{"formula": "Ba₃SiS₄O", "sg": "R3m, No. 160", "xc": "MACE-MPA-0 (machine-learned potential)", "volume [A^3/atom]": 28.4}
{"formula": "Ir₂HfSc₂", "sg": "P-3m1, No. 164", "xc": "LDA", "density of states within about 0.2 eV of the Fermi energy [states/eV per atom]": 0.601}
{"formula": "ordered Mg₀.₅Cd₀.₅GeP₂", "sg": "I-4, No. 82", "xc": "PET-OMAD-S (machine-learned potential)", "Voigt–Reuss–Hill shear modulus [GPa]": 31.35, "E_VRH [GPa]": 81.81, "elastic tensor component C11 [GPa]": 102.1, "elastic tensor component C12 [GPa]": 56.69, "elastic tensor component C13 [GPa]": 55.62, "elastic tensor component C33 [GPa]": 89.47}
{"formula": "ordered Ge₀.₈₇₅Si₀.₁₂₅", "sg": "Cm, No. 8", "xc": "GFN1-xTB (tight binding)", "remark": "without LO-TO splitting", "highest-frequency Γ mode without LO–TO splitting [cm^-1]": 310}
{"formula": "PdSe₂Br₆", "sg": "P-1, No. 2", "case": "at a pressure of 2 GPa", "xc": "rVV10", "remark": "without LO-TO splitting", "highest-frequency Γ mode without LO–TO splitting [cm^-1]": 258}
{"formula": "CaCu2SiS4", "sg": "I-42m", "xc": "RS-DDH", "calculated direct band gap [eV]": 3.378}
{"formula": "ordered Hg₀.₅Zn₀.₅S₀.₅Se₀.₅", "sg": "R3m, No. 160", "case": "under biaxial strain of -1.5% in the (0001) plane", "xc": "r2SCAN", "strain perpendicular to the (0001) plane [%]": 1.146}
{"formula": "YSc2InN", "sg": "P4/mmm", "case": "-0.75% uniaxial strain along [110]", "xc": "PBEsol", "volume [A^3/atom]": 18.6}
{"formula": "Ni₂Co", "sg": "I4/mmm, No. 139", "case": "under biaxial strain of +1% in the (001) plane", "xc": "r2SCAN", "density of states within about 0.2 eV of the Fermi energy [states/eV per atom]": 0.840, "Fermi velocity averaged over the Fermi surface [10⁵ m/s]": 3.835, "near-EF spin polarization [%]": -63.28, "largest on-site spin moment [Bohr magnetons]": 1.982, "strain energy [meV per atom]": 2.161, "direction-averaged in-plane stress σip (positive for tension) [GPa]": 3.059}
{"formula": "Al4AuCu", "sg": "I422", "xc": "EAM (force field)", "volume [A^3/atom]": 17.3}
{"formula": "CoReGe", "sg": "P6₃/mmc, No. 194", "xc": "HSE06", "lowest optical phonon frequency at Γ (imaginary shown as negative) [cm^-1]": -29.63}
{"formula": "BiIr₂Hf₂Sb", "sg": "P-4m2, No. 115", "xc": "HSE06", "heat of formation [eV/atom]": -0.98}
{"formula": "Hg₆SeTe₅", "sg": "P3m1, No. 156", "xc": "r2SCAN0", "volume [A^3/atom]": 33.6}
{"formula": "ordered ZrS₂Br₁.₅Cl₀.₅", "sg": "P1, No. 1", "xc": "vdW-DF-C09", "volume [A^3/atom]": 24.8}
{"formula": "BiMgRb", "sg": "P4/nmm, No. 129", "case": "-2.25% (110) biaxial strain, out-of-plane dimension fixed", "xc": "r2SCAN", "lowest optical phonon frequency at Γ (imaginary shown as negative) [cm^-1]": 54.22}
{"formula": "Zn₃Be₂Se₄Te", "sg": "R3m, No. 160", "case": "-3% (11-20) biaxial strain, out-of-plane dimension fixed", "xc": "r2SCAN", "remark": "without LO-TO splitting", "highest-frequency Γ mode without LO–TO splitting [cm^-1]": 578}
{"formula": "ordered Ga₀.₇₅Al₀.₂₅Sb₀.₅As₀.₅", "sg": "Pmm2, No. 25", "xc": "r2SCAN", "volume [A^3/atom]": 25.8}
{"formula": "NiCo₂W", "sg": "I4/mmm, No. 139", "xc": "LDA", "heat of formation [eV/atom]": -0.14}
{"formula": "GaAlPBi", "sg": "Pmm2", "xc": "HSE06", "remark": "doubtful: it includes the strain energy of another functional's geometry", "heat of formation [eV/atom]": -0.21}
{"formula": "BiPb₄Au₄Sb₃", "sg": "P-43m, No. 215", "xc": "SCAN", "remark": "doubtful", "density of states within about 0.4 eV of the Fermi energy [states/eV per atom]": 0.314}
{"formula": "In₂AuNb", "sg": "P4/mmm, No. 123", "case": "at the lattice parameters of NbCuIn₂", "xc": "PBEsol", "basal-plane ρλ [10⁻¹⁶ Ω m²]": 19.94, "ρ0λ along c [10⁻¹⁶ Ω m²]": 18.59}
{"formula": "Y₄Ge₂N", "sg": "I4/mmm, No. 139", "xc": "HISS", "density of states within about 0.2 eV of the Fermi energy [states/eV per atom]": 0.627}
{"formula": "NiTe", "sg": "R-3m, No. 166", "case": "under uniaxial strain of -1% in the [1-100] direction", "xc": "r2SCAN+D3(BJ)", "cell parameter a [Å]": 3.790, "c [Å]": 19.91, "crystal density [g/cc]": 7.447, "mean nearest-neighbor separation [Å]": 2.465, "shortest Te–neighbor distance in the first coordination shell [Å]": 2.465, "longest center-to-vertex distance in the Te coordination polyhedron [Å]": 2.519, "lab value": "unstrained NiTe (NiAs type, P63/mmc): density = 8.37 g/cm³ (powder, X-ray density)"}
{"formula": "TaIrPtNi", "sg": "I-4m2", "xc": "BEEF-vdW", "volume [A^3/atom]": 14.8}
{"formula": "Ni₂PdCo", "sg": "R3m, No. 160", "case": "under biaxial strain of -1.2% in the (0001) plane", "xc": "EAM (force field)", "remark": "without LO-TO splitting", "highest-frequency Γ mode without LO–TO splitting [cm^-1]": 291}
{"formula": "GaIn₂Na₃O₆", "sg": "P-31m, No. 162", "case": "under uniaxial strain of +2% in the [0001] direction", "xc": "PBEsol", "static dielectric constant κ": 13.5}
{"formula": "ordered CuIn₀.₅Al₀.₅O₂", "sg": "C2/m, No. 12", "xc": "PET-OMAD-S (machine-learned potential)", "Voigt–Reuss–Hill shear modulus [GPa]": 54.22, "E_VRH [GPa]": 145.4, "Hill-averaged Poisson ratio": 0.341, "aggregate compressional wave velocity VP [km/s]": 6.186, "polycrystalline transverse sound velocity [km/s]": 3.038, "Debye temperature ΘD from the average sound velocity [K]": 446.6}
{"formula": "ZnNaCl₃", "sg": "R-3, No. 148", "xc": "r2SCAN", "electron effective mass [m0]": 0.42}
{"formula": "Al₂BaSiSe₆", "sg": "P1, No. 1", "case": "under biaxial strain of -1.2% in the (010) plane", "xc": "HSE06", "cell parameter a [Å]": 6.393, "b-axis length [Å]": 6.606, "c [Å]": 6.656, "crystal density [g/cc]": 4.343, "mean nearest-neighbor separation [Å]": 2.423, "shortest Ba–neighbor distance in the first coordination shell [Å]": 3.452}
{"formula": "GaAl₂In₃Sb₆", "sg": "P31m, No. 157", "xc": "PBEsol", "B0 [GPa]": 47}
{"formula": "GaInZn₄O₇", "sg": "P6₃/mmc, No. 194", "case": "+2.4% (0001) biaxial strain, out-of-plane dimension fixed", "xc": "r2SCAN", "remark": "without LO-TO splitting", "highest-frequency Γ mode without LO–TO splitting [cm^-1]": 603}
{"formula": "ordered MgS₀.₂₅Se₀.₇₅", "sg": "R3m, No. 160", "xc": "PBEsol", "lowest optical phonon frequency at Γ (imaginary shown as negative) [cm^-1]": 40.30}